First-principles data

RbBaAs (F-43m) / r2SCAN+rVV10 / atomic volume 41.1 Å^3/atom